Computed values

r²SCAN+D3(BJ) run on SnReS4 (space group Cm) (remark: doubtful: the cells may differ in a second way, such as a distortion that only some of them made, so their differences needn't come from the stated change) finished: computed band gap = 0.00 eV
HSE06 hybrid DFT run on rhombohedral S5TeZn6 (space group R3), neutral vacancy on the zinc sublattice (site 2 of 4), 24-atom host supercell finished: computed gap between filled and empty levels = 0.000 eV
GGA-PBEsol run on trigonal B2V (space group P-3m1), tellurium atom occupying a boron lattice site, substitution level 1/36 finished: density of states within about 0.4 eV of the Fermi level = 0.465 states/eV per atom
HISS run on hexagonal O3Y2 (space group P-3m1) finished: computed widest gap near the Fermi level = 6.549 eV, computed gap between filled and empty levels = 6.549 eV; vs expt.: O3Y2 (Ia-3): band gap 5.6 eV (approximate)
DFT-LDA run on NiAuAgIn2 (space group P3m1) finished: density of states within about 0.4 eV of the Fermi level = 0.496 states/eV per atom
DFT-LDA run on tetragonal AgCl3Cs (space group I4/mmm), neutral vacancy on the silver sublattice (6-fold site), 40-atom host supercell finished: density of states within about 0.4 eV of the Fermi level = 0.268 states/eV per atom
HSE06 hybrid DFT run on monoclinic Ag5SeTe2 (space group C2/c) finished: computed band gap = 0.00 eV
PET-OMat-S (machine-learned potential) run on HfCu2 (space group P6/mmm) finished: formation energy = -0.15 eV/atom
MEAM (force field) run on hcp Rh, neutral interstitial rhodium, pure-element reservoirs, 36-atom supercell finished: formation energy = 11.70 eV
rVV10 run on Hf3SnS8 (space group P2/m), La substituting for Hf (site 1 of 2), 1 in 6 finished: substitution energy = 0.72 eV
GGA-PBEsol run on orthorhombic CoFe3Ni3Pt (space group Fmmm), neutral vacancy on the iron sublattice (next to 2 Co, 2 Fe, 6 Ni and 2 Pt), pure-element reservoirs, 32-atom supercell finished: formation energy = 1.88 eV
optPBE-vdW run on triclinic Br2Te10Ti15 (space group P-1), dopants far apart (remark: doubtful: it includes the strain energy of another functional's geometry) finished: interaction energy of the pair (negative for attraction) = 0.005 eV